tetragonal Ag4Ba2InSn3 [P-4m2], point defect V(Ag)^{×} (site 2 of 3), pure-element reservoirs, 30-atom supercell | SevenNet-0 (machine-learned potential) | E_f 0.64 eV